Simulation summary

Q: What does r2SCAN+U give for Sr2NiRhO6 (space group No. 87)?
A: The mass density is 5.99 g/cm3 and the energy relative to the most stable decomposition products is -2 meV per atom.

Task: estimate the r2SCAN+rVV10 result for TlBaI3 (space group Pnma).
Answer: mass density 5.59 g/cm3, energy relative to the most stable decomposition products 16 meV per atom and cohesive energy per atom 3.32 eV per atom

Q: What does r²SCAN give for Ba3InO4F (space group No. 215)?
A: The average volume per atom is 20.4 Å³ per atom.

Task: estimate the r2SCAN+rVV10 result for MnRe2O8 (manganese(II) perrhenate) (space group No. 12).
Answer: computed Eg (direct) 1.99 eV

Q: What does GGA-PBE give for CsAuI2 (space group No. 140)?
A: The net magnetization is 0.00 μB per atom.

Q: What does GGA-PBE give for Li4Si (space group No. 166)?
A: The mass density is 1.23 g/cm3, the energy relative to the most stable decomposition products is 11 meV per atom, the cohesive energy per atom is 2.42 eV per atom and the electronic DOS g(EF) is 0.20 per eV per atom.

Q: What does r²SCAN give for CoF3 (cobalt(III) fluoride) (space group No. 141) (bands: r2scan)?
A: The bandwidth W of the frontier d states is 4.08 eV, the maximum hopping amplitude t_max of the frontier d bands is 0.416 eV and the frontier d-level spread is 2.61 eV.

Q: What does r²SCAN give for CsRu2O5(OH) (space group No. 9)?
A: The maximum local magnetic moment is 1.21 Bohr magnetons and the magnetic polarization J is 0.00 T.